{"formula": "single Al adatom at an A-type step on Al(111) with Bi in every other edge site", "xc": "transition-state theory on r²SCAN+rVV10", "remark": "this method missed its lab check on barriers; the adatom is metastable, as it's lower once it enters or rearranges the surface; the added element's arrangement is assumed", "hopping rate per path for step descent at 25 °C [s⁻¹]": 1000, "hopping rate per path for step descent at 100 °C [s⁻¹]": 100000, "hopping rate per path for step descent at 250 °C [s⁻¹]": 2e+07, "hopping rate per path for step descent at 400 °C [s⁻¹]": 3.8e+08}